Simulation summary

| Formula | Case | Theory | Remark | Result |
|---|---|---|---|---|
| interstitial nitrogen near the interface of SiO2 on Si3N4 | within amorphous Si3N4, 5.9 Å off interface 1, attached to 3 Si in charge state q = +1, to 3 Si in charge state q = -1 | HSE06 | one site in one model; the defect moves or rebonds away from this site | net spin moment (charge state +1) 0.00 μB; length of the N atom's shortest bond, to Si (charge state +1) 1.681 Å; intrinsic atomic orbital (IAO) charge of the N atom (charge state +1) -1.09 e |
| N substituting for O near the SiO2/GaN interfaces on both polar faces | 6.0 Å into amorphous SiO2 from interface 2 (N face, (000-1), of GaN), site bonded to 2 Si | HSE06 | one site in one model | net spin moment (charge state -1) 0.00 μB; length of the N atom's shortest bond, to Si (charge state -1) 1.615 Å; intrinsic atomic orbital (IAO) charge of the N atom (charge state -1) -1.25 e |
| V_Ga near the interface of pseudomorphic In0.5Ga0.5As on InP(001) | 5.2 Å inside the In0.5Ga0.5As layer from interface no. 1, 4-fold As coordination | HSE06 | one site in one model; the defect moves or rebonds away from this site | net spin moment (charge state +3) 0.00 μB; shortest distance across the vacancy, As-As (charge state +3) 2.46 Å |
| single nickel adatom on a free-standing 2H-WSe2 monolayer compressed biaxially by 2% | - | HSE06 | such sites, shapes and spins missed their lab check | net spin moment (charge +1) 1 μB; distance from the Ni atom to its nearest neighbour, Se (charge +1) 2.33 Å; height of the Ni atom above the sheet's outer atomic plane (charge +1) 1.30 Å; Bader charge of the Ni atom (charge +1) 0.53 e; net spin moment (charge 0) 0.0 μB; distance from the Ni atom to its nearest neighbour, Se (charge 0) 2.20 Å |